DFT results

When the recoil ejection of SiO2 from the surface of H-capped Si$_{0.5}$Ge$_{0.5}$(100)-(2×1) surface (one H per dimer atom) to which 3.3 O per nm² have been added (kick along the outward normal to the group SiO2 as a whole with ligands that it shared with its neighbours, which has 1 Si-Ge, 1 Si-O and 2 O-Si bonds to the surface and whose Si lies 2.69 Å below the highest atom, 1.22 nm² cell at 0 K) is calculated with r2SCAN+rVV10 on r2SCAN geometries (remark: not checked against measurements), the rigid separation energy of neutral SiO$_{2}$ from the surface (no atoms relaxed) is 13.56 eV. We ran r²SCAN on the silicon–zirconium complex (Si$_{Al}$–Zr$_{Al}$) in alpha-Al$_{2}$O$_{3}$ in R-3c, rhombohedral (charge 0) and found that its average net Bader charge of 3 oxygen atoms at a distance of 1.9 Å from the defect centre is -1.53 e, its average net Bader charge of 3 oxygen atoms at a distance of 2.5 Å from the defect centre is -1.68 e, its average net Bader charge of 2 aluminum atoms at a distance of 2.9 Å from the defect centre is 2.51 e, its average net Bader charge of 3 oxygen atoms at a distance of 3.1 Å from the defect centre is -1.61 e and its average net Bader charge of 3 aluminum atoms at a distance of 3.1 Å from the defect centre is 2.50 e. We ran PBEsol ΔSCF on r2SCAN+rVV10 geometries on an N atom (bonded to 2 C and Sn; one of 2 alike) of intact adsorbed Sn(NMe2)4 on bare GaN (10-10) substrate (coverage 1.01 per nm²) (remark: its lab check passed, but had no case like this) and found that its N 1s BE (vs. E$_{vac}$ of the adsorbate-free surface, one-point calibration to experiment) is 403.17 eV and its ΔBE(N 1s) vs. the substrate peak is 1.09 eV. When Ni at the Σ19 (331)[1-10] symmetric tilt grain boundary in fcc Cu (substituting for Cu, 0.9 solute atoms per nm²) is calculated with PBEsol + Landauer transport (remark: the same calculation in r2SCAN missed its lab check on pure metals' clean boundaries; the solute hardly binds there; the solute's site lies off the boundary plane; may not be converged), the solute contribution to the specific grain boundary resistance is 0.008 fΩ m², the ASR (area-specific resistance) is 0.260 fΩ m², the average reflection probability R is 23.1 % and the Landauer conductance divided by cross-sectional area is 0.8896 ×10¹⁵ S/m². We ran HSE06 on an N vacancy with added OH near the interface of Al2O3 on GaN(0001) (1.5 Å into the GaN from interface 1, the Ga face, (0001), of GaN against Al2O3) (remark: one site in one model; the passivant doesn't stay bonded at the defect) and found that its net spin moment of the cell at charge 0 is 0.00 μB. We ran HSE06 on interstitial Ga in zinc-blende AlAs in F-43m (in the lowest form on its migration path) (remark: not checked against measurements) and found that its relaxation volume at charge +1, Fermi level at the top of the valence band is 15.6 Å3 and its Ω$_{rel}$ for q = +1 with E$_{F}$ at the conduction-band minimum is 12.1 Å3. We ran r2SCAN+rVV10 on an F atom (bonded to Al of the surface) of the adsorbed product of the step WF6 → WF5* + F* on clean Al(111) surface (coverage 0.91 per nm²) (remark: the product may have lower forms) and found that its adsorbate–surface F–Al bond length is 1.68 angstrom and its height above the topmost non-hydrogen atom of the adsorbate-free surface is 1.9 angstrom. We ran r2SCAN+rVV10 on 6.3 O per nm² adsorbed on Ge(100)-(2×1) with both atoms of every dimer singly capped by H (1.28 nm² cell) (remark: a rebuilt layer, which a real surface needn't reach) and found that its n$_{bb}$,broken per simulation cell is 3.